Calculated properties

the second transition state in the aqueous oxidation of the In-As bond of In(OH)2(H2O)-AsH2 (a cluster model of InAs) by H2O2 with H3O⁺, 3 further explicit waters, etchant at 1 mol/L, its parts already together, multistep oxidation; at this point: In-O forms by B3LYP-D4/C-PCM → In–As distance to the leaving group 2.675 Å, abs(ν_imag) 91 cm⁻¹, internuclear distance of the nascent In–O bond 2.796 Å, entering group–reaction centre–leaving group angle 75 °